Computed values

Crystal; Symmetry; Method; Result
(110)-oriented tetragonal ditantalum silicide surface; I4/mcm; r²SCAN; surface energy 3.06 J/m²
rhombohedral InCdSbTe; R3m; HSE; "computed least direct gap 0.73 eV; computed band gap with spin-orbit coupling 0.46 eV"
cubic Ti2Sc2O7; Fd-3m; r²SCAN; electronic permittivity by r2SCAN 5.89
monoclinic Sn3BaS4; Pm; HSE06+D3; "computed least direct gap 1.16 eV; density 5.16 g/cm³; energy above competing phases 42 meV/atom"